Computed values

crystal & system & functional & remark & result \\
\hline
4H-SiC (P63mc) with Se on 6.25% of the C sites (3.0×10²¹ cm⁻³) & periodic array of neutral dopants, site beside 4 Si (hexagonal), at the undoped r2SCAN lattice, a competing form, moved to the site beside 4 Si (quasi-cubic), site symmetry 3m & r²SCAN & not checked against measurements & energy relative to the preferred form with site symmetry 3m 0.19 eV; mean nearest-neighbor distance of Se 2.290 Å; shortest nearest-neighbor distance of Se 2.221 Å; longest nearest-neighbor distance of Se 2.313 Å; displacement of Se from the lattice site 0.06 Å \\
4H-SiC (P63mc) at a substitutional Pb doping level of 7.6×10²⁰/cm³ (1.56% of Si lattice sites) & periodic array of neutral dopants, site beside 4 C (hexagonal), at the undoped r2SCAN lattice, a competing form, moved to the site beside 4 C (quasi-cubic), site symmetry 3m & r²SCAN & not checked against measurements & energy relative to the preferred form with site symmetry 3m 0.09 eV; mean nearest-neighbor distance of Pb 2.146 Å; shortest nearest-neighbor distance of Pb 2.145 Å; longest nearest-neighbor distance of Pb 2.147 Å; displacement of Pb from the lattice site 0.03 Å \\